## one tungsten atom on an unsupported 1H-WS2 monolayer with two neighbouring columns of sulfur removed, activated state for permeation through the membrane
r²SCAN+rVV10 results
out-of-plane distance from the centre plane of the sheet: 0.45 Å
q_Bader(W): 0.82 e
Hirshfeld-partitioned spin magnetization on W: 0.01 μB
total magnetic moment: 0 μB
shortest W–S distance d_min: 2.43 Å
minimum W-W interatomic separation: 2.45 Å